DFT results

formula, space group, system, functional, remark, "distance from the K atom to its nearest neighbour, N (charge +1) [Å]", displacement of the K atom from the lattice site (charge +1) [Å]
α-Si3N4, "P31c, #159", "substitutional K impurity at the Si site, Wyckoff position 6c, coordinated by 4 N at an average distance of 1.74 Å", r²SCAN, this charge state isn't settled, 2.52, 2.92